Simulation summary

| Formula | Space group | System | Functional | Work function [eV] |
|---|---|---|---|---|
| YbNi₂Si₂ | No. 139 | (100) surface plane, 3.9-Å-thick slab | r2SCAN+SOC | 4.1 |